DFT results

PET-MAD-S 1.6 (machine-learned potential) gives a neutral hafnium vacancy (VHf) (7-fold site) in Hf2Te3 (space group No. 148) (30-atom cell, Te-rich) an E_form of -1.1 eV.
PBEsol predicts that Ni5Pd4Fe4 (space group No. 87) has a D(E) averaged from about 0.4 eV below to about 0.4 eV above E_F of 0.862 states/eV per atom, a spin polarization near the Fermi level of -59.30 %, a modulus of rigidity (Hill average) of 75.00 GPa, a modulus of elasticity (Hill average) of 200.4 GPa, an elastic tensor component C11 of 281.7 GPa and an elastic tensor component C12 of 154.1 GPa.
SevenNet-0 (machine-learned potential) gives indium incorporated on the scandium sublattice (InSc) (14-fold site) in Sc3Se (space group No. 62) (1 in 24) a ΔE_sub of -0.6 eV.
r2SCAN gives RuCo2Ir12 (space group No. 87) (remark: doubtful: two programs disagree under PBEsol) a net magnetic moment μ of 0.3 μB per atom.
SCAN+rVV10 gives zirconium incorporated on the niobium sublattice (Zr_Nb) (site 3 of 5) in SnVNb14 (space group No. 123) (1 in 28) (remark: doubtful: it includes the strain energy of another functional's geometry) a ΔE_sub of 0.2 eV.
HSE06 gives Ge substituting for C in Ni6In2C (space group P4/mmm) (1 in 4) a ΔE_sub of 0.5 eV.
r2SCAN predicts that the (11-20) face of CuPdBa2P2 (space group No. 187) (4.2 Å film) has a computed band-gap energy of 0.0 eV.
HSE06 predicts that the (100) face of In7Pd2Sc (space group No. 139) (6.8 Å film) has a D(E) averaged from about 0.2 eV below to about 0.2 eV above E_F of 0.498 states/eV per atom.
rSCAN predicts that phosphorus incorporated on the nitrogen sublattice (PN) (site 5 of 7) in TiZr3Hf3N7 (space group No. 107) (14.3% P) has a D(E) averaged from about 0.4 eV below to about 0.4 eV above E_F of 0.343 states/eV per atom.
HSE03 gives the (010) face of Sn3Pd2RhY2La (space group No. 38) (12.9 Å film) a work function Φ of 3.3 eV.
r2SCAN predicts that lanthanum incorporated on the strontium sublattice (LaSr) in AgRhCa6Sr2 (space group No. 225) (1 in 8) has a cell parameter a of 11.57 Å, an average distance from the dopant site to its 12 nearest neighbors of 4.024 Å and a relative change in mean atomic volume of -0.855 %.
HSE06 gives the (001) surface of monoclinic LaTaO4 (space group P21/c) (11.5 Å film) a computed direct gap E_g,dir of 5.476 eV.